Calculated properties

formula, space group, theory, formation energy [eV/atom]
Mo3Co3Al2, R32, RPA@r2SCAN, 0.00